DFT results

With vdW-DF, we obtain for rhombohedral Al₄RhIr₂Ca (#166) an average DOS within approximately ±0.4 eV of the Fermi level of 0.302 states/eV per atom. Calculations on rhombohedral Bi₂Sn₂Ca(0001) surface (#166) (thickness t = 8.9 Å) with DFT-PBEsol yield a calculated band gap of 0.18 eV. Calculations on orthorhombic HgMgTe₂ (#31) with DFT-HSE06 yield a ΔEf of -0.65 eV atom⁻¹. With DFT-r2SCAN, we obtain for the (11-20) surface of ScAgSn (P-6m2) (4.7 Å film) a calculated band gap of 0.00 eV. Calculations on monoclinic K₂HOBr(010) surface (#11) (thickness t = 4.2 Å) with r2SCAN+D3(BJ)-ATM yield an electron affinity (EA) of 1.19 eV. With PBEsol+DMFT, we obtain for tetragonal Mn₂CaBaO₅ (#123) (remark: not the ground state) a largest local d moment surviving at long times in the paramagnet of 3.837 μB and a largest instantaneous d-shell moment m_inst of 3.931 μB. Calculations on V_Zn⁰ (site 2 of 2) in monoclinic Zn₂Cd₅S₇ (#8) (28-atom cell, chemical potentials of the pure elements) with DFT-r2SCAN yield an E_form of 4.63 eV. Calculations on tetragonal Ga₅HfMg₂ (#139) with DFT-HSE06 (remark: doubtful: it includes the strain energy of another functional's geometry) yield a ΔEf of -0.22 eV atom⁻¹. Calculations on a sheet of SbSeCl (R-3m) (3 layers) with r2SCAN+D3(BJ) yield a hole effective mass (harmonic mean over directions) of 1.632 mₑ. Calculations on orthorhombic GaAuNi₂(001) surface (#51) (thickness t = 12.3 Å) with HSEsol yield a calculated band gap of 0.00 eV. Calculations on monoclinic Ga₆P₂As₃Sb (#8) with DFT-HSE06 yield a unit-cell parameter a of 6.931 Å, a b of 12.00 Å, a lattice parameter c of 6.599 Å, a crystal density of 5.002 g/cm3, an average nearest-neighbor distance of 2.422 Å and a β (conventional cell) of 90.00 degrees. Calculations on orthorhombic NiRb₂As₂ (#63) with DFT-HSE06 yield a calculated band gap of 1.52 eV.